Simulation summary

4H-CSi (space group P63mc), complex formed by a Si vacancy defect and F incorporated on the C sublattice (Vac_Si–F_C), 4H polytype, charge 0, spin 1/2, on the hexagonal site of C and the quasi-cubic site of Si, about C1 symmetry, nucleus: C with 3 Si at 1.83 Å, with the most spin; PBEsol on HSE06 geometries; isotropic ¹³C hyperfine coupling constant 74.1 MHz; anisotropic ¹³C HFC A_aniso (A∥ = A_iso + 2A_aniso) 41.4 MHz; net unpaired spin inside the atomic Voronoi polyhedron 0.476 electrons